Simulation summary

- ZrTaSi2 (Pmmm, #47): PET-OMAD-S (machine-learned potential) bulk modulus 154 GPa
- HfNb2N3 (C2/m, #12): SevenNet-l3i5 (machine-learned potential) energy of formation -1.23 eV per atom
- PbHgSSe (R3m, #160), at 1 GPa: SevenNet-0 (machine-learned potential) volume 26.0 Å³ per atom
- Zn4S3Te (P3m1, #156): PBEsol bulk modulus 68 GPa
- ScTaO4 (Cmmm, #65), -2.4% biaxial strain in the (001) plane: MACE-MPA-0 (machine-learned potential) energy relative to the unstrained cell 15.92 meV/atom, mean in-plane stress, positive in tension -9.008 GPa
- CaSn3Se2S2 (P4/mmm, #123), -1% biaxial strain in the (001) plane: PBEsol strain normal to the (001) plane 0.241 %
- In2Al4N5Sb (P3m1, #156), at 1 GPa: SCAN density of states within about 0.4 eV of the Fermi level 0.107 states/eV per atom
- AlCl3 (R-3, #148): rVV10 (remark: doubtful) hole mass (harmonic mean over directions) 2.133 m_e
- Cu3Mn (Pmmm, #47): r2SCAN (remark: not the ground state) density of states within about 0.2 eV of the Fermi level 0.411 states/eV per atom, mean Fermi velocity 6.246 10⁵ m/s, spin polarisation near the Fermi level -32.10 %, largest spin moment on one atom 3.846 μB
- TlVO3 (Pbcm, #57): PBE+U energy of formation -2.02 eV per atom
- ScGaAlN3 (P3m1): PET-OMat-S (machine-learned potential) volume 12.3 Å³ per atom
- TiWO5 (I4mm), at 3 GPa: LDA lattice constant a 5.089 Å, lattice constant c 9.043 Å, density 4.420 g/cm³, shortest distance from Ti to its first shell of neighbours 1.829 Å, longest distance from Ti to its first shell of neighbours 1.861 Å, change in volume -2.095 %